DFT results

compound  symmetry  case  functional  scalar surface stress ½ Tr f (positive if tensile) [N/m]
LaCuTeSe  No. 14  (011) surface plane, terminated by Cu over Te  r2SCAN+rVV10  0.6